Calculated properties

rock-salt tantalum carbide(1 1 0) surface (space group #225), 7.9-Å-thick slab / DFT (LDA) / density of states N(E) averaged over approximately EF ± 0.2 eV: 0.435 states/eV per atom
intermetallic CaMg2(10-10) surface (space group #194), 5.4-Å-thick slab / DFT-PBE / density of states N(E) averaged over approximately EF ± 0.2 eV: 0.698 states/eV per atom
copper tin oxide CuSnO2 (space group #99) / PBE+D3(BJ) / density of states N(E) averaged over approximately EF ± 0.2 eV: 0.461 states/eV per atom / mean Fermi speed: 3.223 10⁵ m/s
As1 Nb1 Si1(1 0 0) surface (space group #129), 8.7-Å-thick slab / DFT-PBEsol / density of states N(E) averaged over approximately EF ± 0.2 eV: 0.496 states/eV per atom